Computed values

Ca3ZnAl3Ge2 in P-62m by r²SCAN → ΔH_f -0.5 eV atom⁻¹
Ce2PaHfN4 in P2/m by r²SCAN → ΔH_f -1.8 eV atom⁻¹
Cs2RbCdH5 in I4/mcm by r²SCAN → ΔH_f -0.2 eV atom⁻¹
Zr2FeRh in P4/mmm by r²SCAN → ΔH_f -0.5 eV atom⁻¹
CsBiFeCl6 in C2 by r2SCAN+U+rVV10 → ΔH_f -1.4 eV atom⁻¹
YIn2Sn in I-4m2 by r²SCAN → ΔH_f -0.5 eV atom⁻¹
MnPd5Au6 in Immm by r²SCAN → ΔH_f -0.2 eV atom⁻¹
FeUI6 in C2/m by r2SCAN+U+rVV10 → ΔH_f -0.8 eV atom⁻¹
Sc2RuPdC in P4/mmm by r²SCAN → ΔH_f -0.6 eV atom⁻¹
Ta2Pd9Sn in P4/mmm by r²SCAN → ΔH_f -0.4 eV atom⁻¹
KMnCl3 in Pnma by r2SCAN+U → ΔH_f -1.9 eV atom⁻¹; vs observed: KMnCl3 (phase not stated): formation enthalpy -1.938 eV/atom (298 K, solution calorimetry)
Ba3PtSe2 in Immm by r2SCAN+rVV10 → ΔH_f -1.8 eV atom⁻¹